Simulation summary

## Pd4SiP in I4_1/amd, no. 141
PBEsol results
formation energy per atom: -0.57 eV atom⁻¹

## NbMoAl6 in C2/m, Zr substituting for Nb, 1 in 4
HSE06 results
density of states within about 0.4 eV of the Fermi energy: 0.121 states/eV per atom
spin polarisation near the Fermi level: 29.80 %
total spin magnetic moment of the cell: 2.381 μ_B
highest spin moment of any atom: 0.547 μ_B

## AgCu2Al in P4mm, (110) surface, 6.5 Å film
GAM results
remark: doubtful: it includes the strain energy of another functional's geometry
surface energy per unit area: 1.26 J/m^2

## Ta2Mn in I4/mmm, neutral Ta vacancy, 27-atom cell
r2SCAN results
density of states within about 0.4 eV of the Fermi energy: 0.656 states/eV per atom

## Ba2AgAuSb2 in P-6m2, no. 187, neutral vacant Au site, 24 atoms per supercell
r2SCAN results
mean outward NN displacement Δr around the defect: -0.027 Å
maximum host-atom displacement: 0.052 Å

## Zr2Pt2GaBi in I-42d, no. 122, (110) face, 11.2 Å slab
HSE06 results
remark: doubtful: the gap is so narrow that the bands may be crossed or inverted
theoretical band-gap energy: 0.14 eV

## YGe3 in Cmcm, no. 63, (100) face, 8.0 Å slab
PBEsol results
remark: doubtful
density of states within about 0.2 eV of the Fermi energy: 0.630 states/eV per atom

## TiWB2 in Amm2, no. 38, (110) face, 4.4 Å slab
PBEsol results
mean distance to the closest neighbouring atom: 2.014 Å
slab thickness between the outermost nuclei: 3.177 Å
minimum atomic pair distance r_min: 1.767 Å

## NbVMo3 in Cmcm, no. 63, (001) face, 8.8 Å slab
r2SCAN+D3(BJ)-ATM results
surface energy per unit area: 3.06 J/m^2

## Ge2Si in Pmm2, no. 25, neutral antisite Si on the Ge sublattice (site 8 of 8), 48 atoms per supercell
GW (G0W0@r2SCAN) results
theoretical largest eigenvalue gap in the neighborhood of the Fermi level: 0.622 eV
theoretical HOMO-LUMO gap: 0.622 eV

## Mn2ZnC in R-3m, no. 166, P substituting for C, 1 out of 7
HSE06 results
remark: doubtful
total spin magnetic moment of the cell: 43.41 μ_B

## SnGe4Si in Cm, no. 8, neutral antisite Sn on the Ge sublattice (site 8 of 8), 36 atoms per supercell
r2SCANh results
theoretical largest eigenvalue gap in the neighborhood of the Fermi level: 0.764 eV
theoretical HOMO-LUMO gap: 0.764 eV